{"compound": "low-density non-crystalline InGaZnO4 (mass density 5.24 g/cm³)", "system": "O atom (bonded to 3 In and 1 Zn; 3.33 Å from the defect) at an O vacancy (charge 0; the missing O was bonded to 2 In and 1 Ga; nearest metals In at 2.4 Å, In at 2.5 Å, Ga at 3.1 Å, Ga at 3.4 Å and In at 3.5 Å)", "method": "LAK on r2SCAN geometries", "remark": "such values missed their lab check; a learned potential made the glass", "quadrupole coupling C_Q of ¹⁷O [MHz]": 2.61}